DFT results

We ran RPBE//rev-vdW-DF2 on Ir(EtCp)(chd) adsorbed on Ir(111) precovered with 7.4 O per nm² (1.61 nm² cell, chd: 1,3-cyclohexadiene) (remark: the same calculation in rev-vdW-DF2 missed its lab check on clean surfaces; includes a transfer of charge that depends on the cell, and is probably overstated; an adsorbed state may be short-lived; it binds differently on the clean surface) and found that its change in adsorption energy from the clean surface (positive if weaker) is -0.39 eV.

We ran RPBE on interstitial C at the Σ11 (113)[1-10] symmetric tilt grain boundary in fluorite CoSi2 (1.07 solute atoms per nm²) (remark: not checked against measurements) and found that its segregation energy from the same sort of site in bulk CoSi2 (negative if bound) (most stable site) is -1.18 eV.

When the reaction Hf(NMe2)4 → C8H23HfN4* + H* (by C-H scission; Hf(NMe2)4 = tetrakis(dimethylamido)hafnium) at a full inhibitor layer of N,N-dimethylaniline (bound by PhNMe2 → C8H10N* + ½ H2; 1.9 per nm²) on bare ruthenium(0001) (1.57 nm² cell) is calculated with r2SCAN+rVV10 (remark: the inhibitors move aside, over an unknown barrier), the reacting C-H distance at the transition state is 1.75 Å, the reacting H-Ru distance at the transition state is 1.76 Å and the reacting C-Ru distance at the transition state is 2.63 Å.

When an O vacancy holding one H in amorphous In-Ga-Zn oxide (In:Ga:Zn = 2:1:1) (charge 0, with H bonded to Ga at 1.73 Å, In at 1.91 Å, and 2.58 Å from the nearest O) is calculated with r2SCAN (remark: a learned potential made the glass), the Bader charge of H is -0.42 e.

When a P–H defect pair (P_N–H_i) in GaN (charge +1, Cs symmetry, local vibrational mode: the 4th highest of 6 found about its light atoms, in a phonon gap) is calculated with r2SCAN (remark: the structure may be metastable in r2SCAN), the share of the mode's kinetic energy (on the defect's H) is 0.35, the share of the mode's kinetic energy (on an N 1.02 Å from the defect's H) is 0.31, the share of the mode's kinetic energy (on a nearby P) is 0.10, the share of the mode's kinetic energy (on a nearby Ga) is 0.07, the share of the mode's kinetic energy (on a Ga 1.88 Å from the defect's H) is 0.02 and the angle of the motion from the c axis (for the defect's H) is 90 degrees.

When nitrogen substituting for oxygen in amorphous indium gallium zinc oxide (In:Ga:Zn = 1:4:1) (Fermi level at the conduction band minimum, against ½N2 and ½O2) is calculated with HISS (remark: a learned potential made the glass; not checked against measurements, and a related check on crystals missed; a single hole may be bound too weakly), the standard deviation over sites of the formation energy (charge 0) is 0.26 eV.

When an ordered monolayer of the amine C18H39N (R-NH2 → RNH2*, R = octadecyl) on (0001) face of bare cobalt (3.81 molecules per nm², 1 per cell) is calculated with optB88-vdW on rev-vdW-DF2 geometries (remark: not checked against measurements), the reaction energy per molecule (from the uncoated surface and the gas, negative if favourable) is -2.84 eV.

When an H atom (neighbours Ga at 1.70 Å (which has 3 O), Zn at 1.78 Å (3 O); nearest O at 2.63 and 2.76 Å) at an O vacancy holding one H (charge +1; as H on metal; the missing O was bonded to 1 In, 1 Ga and 2 Zn; nearest metals Ga at 1.9 Å, Zn at 2.0 Å, Zn at 2.4 Å, In at 2.8 Å and Zn at 3.6 Å) in a-In–Ga–Zn–O with cation ratio In:Ga:Zn = 1:3:6 is calculated with LAK on r2SCAN geometries (remark: such values missed their lab check, which had only other elements; a learned potential made the glass), the quadrupole coupling C_Q of ²H is 0.051 MHz and the field-gradient asymmetry η is 0.57.

When an O atom (bonded to 1 In, 2 Ga and 1 Zn at 1.91 to 2.13 Å) in amorphous InGaZnO4 (cooled at 3 K/ps) (defect-free, quenched sample 1) is calculated with r2SCAN (remark: such values missed their lab check; a learned potential made the glass; the sign means little, as η is near 1), the quadrupole coupling C_Q of ¹⁷O is 3.26 MHz and the field-gradient asymmetry η is 0.91.

We ran PBEsol on wurtzite Al0.75Sc0.25N with Ga on 8.33% of the cation sites ((0001) film at +3% biaxial strain, one quasi-random Al32Sc12Ga4N48 cell, single domain) (remark: not checked against measurements) and found that its elastic constant C11 is 280 GPa, its elastic constant C12 is 122 GPa, its elastic constant C13 is 122 GPa, its elastic constant C33 is 159 GPa and its elastic constant C44 is 113 GPa.

We ran PBEsol ΔSCF on r2SCAN+rVV10 geometries on a C atom (in C9H24HfN3; bonded to 2 H, N and C; one of 3 alike) of the adsorbed product of the step O-H* + Hf(NEtMe)4 → O-Hf(NEtMe)3* + HNEtMe on OH- and H-passivated Si(100)-2×1 (one of each per dimer, OH lining one side of the row and H the other) (coverage 0.85 per nm²) (remark: its lab check passed, but had no case like this; the product may have lower forms) and found that its core-level C 1s binding energy (from the vacuum level of the adsorbate-free surface, calibrated to one measured line) is 290.02 eV.

When Pt substituting for Al at the (112) antiphase boundary in NiAl (space group Pm-3m) (with a shift of 1/2[11-1]) is calculated with RPBE on r2SCAN geometries (remark: not checked against measurements; may be too low, as whole planes slid), the segregation energy (on the site nearest the fault plane, negative if bound) is -0.704 eV.

We ran r2SCAN on a Zn atom (bonded to 4 O; 2.41 Å from the defect) at interstitial H (charge -1; as a hydroxyl; nearest metals Zn at 2.4 Å, Zn at 2.4 Å, Zn at 2.6 Å, Zn at 2.6 Å and Zn at 3.3 Å) in amorphous GaZnO_x (Ga/Zn = 1/5) (remark: not checked against measurements; a learned potential made the glass; it may ionize in a larger cell; metals trap two of the electrons, and in HSE06 such forms are almost never as stable as charge +1; includes a lasting rearrangement of the glass; without the cell's charged background, about 0.2 eV higher per unit of positive charge; with the core hole its sign may differ) and found that its initial-state Zn 1s binding-energy shift (relative to its element's mean in the defect-free film) is 0.26 eV and its initial-state Zn 1s binding-energy shift (relative to the same atom without the defect) is -0.33 eV.

We ran PBE0-D3(BJ)//ωB97X-D3(BJ) on the gas-phase dissociative ionization e⁻ + TaF2Cl3 → TaF2Cl2⁺ + Cl + 2 e⁻ (remark: not checked against measurements) and found that its thermochemical threshold energy at 0 K is 11.34 eV.

We ran HSE06 ΔSCF on r2SCAN geometries on Al on Ge's site next to P on Ge's site in diamond-cubic Ge (space group Fd-3m) (at the measured lattice, charge 0, atom: P with 3 Ge at 2.40 to 2.41 Å and 1 Al at 2.41 Å, part of the defect) (remark: such values missed their lab check, which had only other elements; one k-point can split like atoms by about 0.3 eV) and found that its core-level P 2p binding-energy shift (relative to P on Ge's site at charge +1) is -0.53 eV.

We ran HSE06 on r2SCAN geometries on a Ga atom (bonded to 4 O; 3.87 Å from the defect) at an O vacancy holding one H (charge +1; as H on metal; the missing O was bonded to 4 In; nearest metals In at 2.1 Å, In at 2.3 Å, In at 2.3 Å, In at 2.5 Å and Ga at 3.5 Å) in a-In–Ga–Zn–O with cation ratio In:Ga:Zn = 3:1:2 (remark: such values missed their lab check; a learned potential made the glass) and found that its quadrupole coupling C_Q of ⁷¹Ga is 12.8 MHz.

We ran TASK on r2SCAN geometries on crystalline GaAs (F-43m) containing 6.25 Te_As impurities per hundred As sites (1.4×10²¹ cm⁻³) (periodic array of neutral dopants, at the undoped r2SCAN lattice, no spin-orbit coupling) (remark: not checked against measurements; the sampled k-points may miss some valleys) and found that its Fermi level above the conduction band edge (undoped host with as many electrons in jellium) is 0.802 eV.

We ran r2SCAN + T-matrix and Boltzmann transport on O on the C site in 4H-SiC (4H polytype, hexagonal (h) C site, charge +2, no free-carrier scattering, 1e20 defects/cm³, averaged over directions) (remark: this method missed its lab check on dopants that give free carriers; the defect's scattering is probably a little low) and found that its lattice thermal conductivity at 300 K (free paths limited by boundaries to 20 nm) is 27.2 W/(m K), its lattice thermal conductivity at 300 K (free paths limited by boundaries to 100 nm) is 62.9 W/(m K) and its lattice thermal conductivity at 300 K (free paths limited by boundaries to 1000 nm) is 120 W/(m K).

We ran HSE06 on O_i in a-In-Zn-O (In:Zn = 1:5) (at a site where it rests at charge 0 as a peroxide ion, with O bonded to Zn at 1.96 Å, Zn at 2.01 Å, Zn at 2.17 Å, and O bonded to Zn at 2.05 Å, In at 2.20 Å, Fermi level at the conduction band minimum, against ½O2) (remark: a learned potential made the glass; not checked against measurements, and a related check on crystals missed; a single hole may be bound too weakly; one site in one model; a lower form of another sort isn't counted) and found that its formation energy (charge -1) is 1.01 eV.

When a C atom (bonded to 2 H, N and C; one of 2 alike) of intact adsorbed trimethyl(pyrrolidino)silane on clean TiN(100) surface (coverage 0.86 per nm²) is calculated with PBEsol ΔSCF on r2SCAN+rVV10 geometries (remark: its lab check passed, but had no case like this; the hole is probably overscreened in this small cell), the core-level C 1s binding energy (from the Fermi level, calibrated to one measured line) is 286.96 eV.

When an O atom (bonded to 1 Ga and 2 Zn; 3.23 Å from the defect) at an O vacancy holding one H (charge -1; as H on metal; the missing O was bonded to 1 In and 3 Zn; nearest metals Zn at 1.6 Å, Zn at 1.8 Å, In at 2.0 Å, Zn at 2.1 Å and Zn at 3.5 Å) in a-In–Ga–Zn–O with cation ratio In:Ga:Zn = 1:1:4 is calculated with HSE06 on r2SCAN geometries (remark: such values missed their lab check; a learned potential made the glass; it may ionize in a larger cell; metals trap two of the electrons, and in HSE06 such forms are almost never as stable as charge +1), the quadrupole coupling C_Q of ¹⁷O is 5.36 MHz.

We ran transition-state theory on r2SCAN+rVV10 on one Xe atom in amorphous silicon oxycarbide with 9% C and no H (modelled as Si42C10O64) (remark: not checked against measurements; the glass is a bond-switching model; uncertain by an order of magnitude or more; a real film may be far more permeable; in some cells the top is approximate, as no saddle converged) and found that its log10 of the permeability in mol/(m s Pa) (dilute gas, 200 °C, median over 5 cells) is -36.5, its log10 of the permeability in mol/(m s Pa) (dilute gas, 400 °C, median over 5 cells) is -29.9 and its log10 of the permeability in mol/(m s Pa) (dilute gas, 900 °C, median over 5 cells) is -23.2.

When vacancy-assisted Co migration in ZrN (space group Fm-3m) (on N's site, paired with a vacancy of N) is calculated with r2SCAN, the Bader charge of Co (in the lowest state) is -1.89 e, the magnetic moment of Co (in the lowest state) is 0.0 μB, the relaxation volume (in the lowest state) is 9.9 Å³ and the shortest Co-Zr distance (in the lowest state) is 2.35 Å.

When interstitial Si in wurtzite BeO (space group P63mc) (with the pure elements as reservoirs) is calculated with HSE06 (remark: a lower state may be missing; not checked against measurements), the formation energy with Fermi level in mid gap is 10.15 eV, the most stable charge with Fermi level in mid gap is 2 e, the formation energy with Fermi level at valence band top (charge +4) is -6.97 eV, the formation energy with Fermi level at valence band top (charge +2) is 0.58 eV, the formation energy with Fermi level at valence band top (charge 0) is 12.80 eV and the formation energy with Fermi level at valence band top (charge -1) is 19.38 eV.